DFT results

## intermetallic La$_{3}$NiAl$_{5}$ [P31m, #157], $\mathrm{Sn_{Al}}$ (9-fold site), substituted fraction x = 1/15
DFT (PBEsol) results
electronic density of states near the Fermi level (within about 0.4 eV): 0.672 states/eV per atom

## In$_{4}$NAs$_{3}$ [P-4m2, #115], $\mathrm{N_{i}}$[0], 32-atom supercell, elemental reference states
PET-OMat-S (machine-learned potential) results
defect formation enthalpy ΔH$_{f}$: 0.5 eV

## SrNi$_{2}$Ge$_{2}$ (strontium nickel germanide) [I4/mmm, #139]
DFT (PBEsol) results
E$_{form}$: -0.5 eV atom⁻¹

## intermetallic Ti$_{2}$CrIr [Fm-3m, #225]
DFT (PBEsol) results
E$_{form}$: -0.6 eV atom⁻¹

## HgZn$_{5}$S$_{6}$ (mercury zinc sulfide) [P3m1, #156], $\mathrm{Bi_{S}}$ (site 5 of 6), substituted fraction x = 1/24
DFT (PBEsol) results
substitutional energy: 3.4 eV

## Cd4ZnS5 [R3m]
HSE06 hybrid DFT results
a: 4.092 Å
lattice parameter c: 50.40 Å
theoretical density: 4.604 g/cm^3
avg. NN distance r$_{NN}$: 2.486 Å
closest atom–atom distance: 2.342 Å

## (100) TeO$_{2}$ surface [Ima2, #46], film thickness 10.4 Å
LAK results
remark: doubtful: the cells may differ in a second way, such as a distortion that only some of them made, so their differences needn't come from the stated change
calculated E$_{gap}$: 3.1 eV
observed: bulk TeO2 (amorphous): optical gap = 3.44 eV

## (100) intermetallic Fe$_{3}$Pt$_{4}$Ni$_{2}$ surface [C2/m, #12], film thickness 7.8 Å
r²SCAN+rVV10 results
electronic density of states near the Fermi level (within about 0.2 eV): 0.687 states/eV per atom